Computed values

With transition-state theory on optB88-vdW//r2SCAN+rVV10, we obtain for the reaction Hf(NMe2)4 → HfC8H24N4(H)* (in which the surface's O-H bond parts, with what it took from the surface in brackets; Hf(NMe2)4 = tetrakis(dimethylamido)hafnium) at a full inhibitor layer of isopropanol (bound by iPrOH + OH* → C3H7O* + H2O; 5.0 per nm²), less one molecule per cell, on a-HfO₂ (6.7 OH/nm²) (1.19 nm² cell, gas at 10 Pa) (remark: not checked against measurements; one patch of a glass that a learned potential made; the product can fall back, so it assumes a further step that takes 1 s; with estimated vibrations) a log10 of the site-normalised net rate (s⁻¹) at 150 °C, parallel reactions not considered of -22.3, a log10 of the site-normalised net rate (s⁻¹) at 250 °C, parallel reactions not considered of -22.1 and a log10 of the site-normalised net rate (s⁻¹) at 350 °C, parallel reactions not considered of -21.8.

With transition-state theory on ωB97M-V//r2SCAN+rVV10, we obtain for the reaction Ru(EtCp)2 → RuC14H17* + H* (Ru(EtCp)2 = bis(ethylcyclopentadienyl)ruthenium) at a full inhibitor layer of aniline (bound by aniline → C6H6N* + H*; 1.4 per nm²) on dried amorphous SiO₂ surface exposing strained Si sites (free OH density 1.4 nm⁻²) (1.45 nm² cell, gas at 10 Pa) (remark: not checked against measurements; one patch of a glass that a learned potential made; the product can fall back, so it assumes a further step that takes 1 s; the slab has a lower form; with estimated vibrations) a log10 of the site-normalised net rate (s⁻¹) at 150 °C, parallel reactions not considered of -23.1, a log10 of the site-normalised net rate (s⁻¹) at 250 °C, parallel reactions not considered of -20.1 and a log10 of the site-normalised net rate (s⁻¹) at 350 °C, parallel reactions not considered of -19.5.